PBEsol predicts that ordered BaCaSi0.5Ge0.5Te4 (No. 6) (remark: doubtful: the gap is so narrow that the bands may be inverted) has a hole mass (harmonic mean over directions) of 0.338 m_e.
r2SCAN predicts that Ti5MoCo4 (P4/mmm) (-1.5% biaxial strain in the (110) plane) has a density of states within about 0.2 eV of the Fermi level of 0.941 states/eV per atom, an energy relative to the unstrained cell of 5.167 meV/atom and a mean in-plane stress, positive in tension of -4.392 GPa.
MACE-MPA-0 (machine-learned potential) predicts that Ti3Ru (Immm) (remark: without LO-TO splitting) has a highest zone-center phonon of 219 cm⁻¹.
PBEsol gives Nb3W3Mo3Mn2Fe (Imm2) a volume of 14.7 Å³ per atom.